r2SCAN+rVV10 run on monoclinic CdSeTeZn [Cc, #9] finished: band gap pressure coefficient = 64.2 meV/GPa, theoretical hydrostatic deformation potential of the gap (dE_g/dlnV) = -3.43 eV, theoretical derivative of the smallest direct gap with respect to ln V = -3.43 eV, bulk modulus of elasticity = 53.4 GPa
r²SCAN run on orthorhombic Lu2PbS4 [Pnma, #62] finished: band gap pressure coefficient = 31.7 meV/GPa, theoretical hydrostatic deformation potential of the gap (dE_g/dlnV) = -2.01 eV, theoretical derivative of the smallest direct gap with respect to ln V = 1.37 eV, bulk modulus of elasticity = 63.4 GPa
r²SCAN run on BiTaO4 [Cm] finished: band gap pressure coefficient = -39.0 meV/GPa, theoretical hydrostatic deformation potential of the gap (dE_g/dlnV) = 3.75 eV, bulk modulus of elasticity = 96.1 GPa
r2SCAN+U run on triclinic La5Mo2O12 [P1, #1] finished: band gap pressure coefficient = -5.5 meV/GPa, theoretical hydrostatic deformation potential of the gap (dE_g/dlnV) = 0.74 eV, theoretical derivative of the smallest direct gap with respect to ln V = 0.67 eV, fractional change in magnetic moment per fractional change in volume = 0.87, bulk modulus of elasticity = 135 GPa
r2SCAN+rVV10 run on orthorhombic ordered Sr0.25Ca0.75Te [Cmmm, #65] finished: band gap pressure coefficient = -67.9 meV/GPa, theoretical hydrostatic deformation potential of the gap (dE_g/dlnV) = 2.74 eV, theoretical derivative of the smallest direct gap with respect to ln V = 2.74 eV, bulk modulus of elasticity = 40.3 GPa
r2SCAN+U+rVV10 run on rhombohedral Br8Mg3Mn [R-3m, #166] finished: band gap pressure coefficient = -78.3 meV/GPa, theoretical hydrostatic deformation potential of the gap (dE_g/dlnV) = 1.49 eV, theoretical derivative of the smallest direct gap with respect to ln V = 1.50 eV, fractional change in magnetic moment per fractional change in volume = 0.01, bulk modulus of elasticity = 19.0 GPa
r2SCAN+rVV10 run on Bi3ScS6 [P21/m] finished: band gap pressure coefficient = -44.4 meV/GPa, theoretical hydrostatic deformation potential of the gap (dE_g/dlnV) = 2.02 eV, theoretical derivative of the smallest direct gap with respect to ln V = 0.76 eV, bulk modulus of elasticity = 45.4 GPa
r²SCAN run on triclinic Ga2S3SeZn [P1, #1] finished: band gap pressure coefficient = 78.7 meV/GPa, theoretical hydrostatic deformation potential of the gap (dE_g/dlnV) = -3.89 eV, theoretical derivative of the smallest direct gap with respect to ln V = -3.89 eV, bulk modulus of elasticity = 49.4 GPa
r2SCAN+rVV10 run on tetragonal BiCaFSe2 [P4/nmm, #129] finished: band gap pressure coefficient = -33.0 meV/GPa, theoretical hydrostatic deformation potential of the gap (dE_g/dlnV) = 1.83 eV, theoretical derivative of the smallest direct gap with respect to ln V = 1.94 eV, bulk modulus of elasticity = 55.5 GPa
r2SCAN+rVV10 run on cubic F4Ge [I-43m, #217] finished: band gap pressure coefficient = -126 meV/GPa, theoretical hydrostatic deformation potential of the gap (dE_g/dlnV) = 1.83 eV, theoretical derivative of the smallest direct gap with respect to ln V = 1.64 eV, bulk modulus of elasticity = 14.5 GPa
r²SCAN run on Sr2PtHfO6 [Fm-3m] finished: band gap pressure coefficient = 27.1 meV/GPa, theoretical hydrostatic deformation potential of the gap (dE_g/dlnV) = -5.01 eV, theoretical derivative of the smallest direct gap with respect to ln V = -5.03 eV, bulk modulus of elasticity = 185 GPa
r2SCAN+rVV10 run on tetragonal AgCdCuGeSe4 [I-4, #82] finished: band gap pressure coefficient = 43.2 meV/GPa, theoretical hydrostatic deformation potential of the gap (dE_g/dlnV) = -2.66 eV, theoretical derivative of the smallest direct gap with respect to ln V = -2.66 eV, bulk modulus of elasticity = 61.7 GPa
r2SCAN+rVV10 run on monoclinic C2H10As2N2O4 [C2/c, #15] finished: band gap pressure coefficient = -15.7 meV/GPa, theoretical hydrostatic deformation potential of the gap (dE_g/dlnV) = 0.30 eV, theoretical derivative of the smallest direct gap with respect to ln V = -0.01 eV, bulk modulus of elasticity = 19.1 GPa
r²SCAN run on monoclinic Ba2F2O2 [C2/m, #12] finished: band gap pressure coefficient = 17.9 meV/GPa, theoretical hydrostatic deformation potential of the gap (dE_g/dlnV) = -1.21 eV, theoretical derivative of the smallest direct gap with respect to ln V = -1.21 eV, bulk modulus of elasticity = 67.4 GPa
r2SCAN+rVV10 run on trigonal Br7IZr3 [P3m1, #156] finished: band gap pressure coefficient = -93.1 meV/GPa, theoretical hydrostatic deformation potential of the gap (dE_g/dlnV) = 1.48 eV, theoretical derivative of the smallest direct gap with respect to ln V = 0.49 eV, fractional change in magnetic moment per fractional change in volume = 0.06, bulk modulus of elasticity = 15.9 GPa
r²SCAN run on HgBeS2 [Cm] finished: band gap pressure coefficient = 25.8 meV/GPa, theoretical hydrostatic deformation potential of the gap (dE_g/dlnV) = -1.90 eV, theoretical derivative of the smallest direct gap with respect to ln V = -1.90 eV, bulk modulus of elasticity = 73.4 GPa